Simulation summary

We ran RPBE on rescaled r2SCAN geometries on C bound to the Rh vacancy in RhSi (space group Pnma) (4 Si and 1 Rh around the C atom, Si of the host moved out of lattice position) (remark: not checked against measurements) and found that its binding energy E$_{b}$ between the vacancy and the C interstitial (zero-point vibrations omitted, positive if binding is favourable) is 1.67 eV and its vacancy trap binding energy for the carbon interstitial (attraction positive, r2SCAN ZPVE included) is 1.67 eV.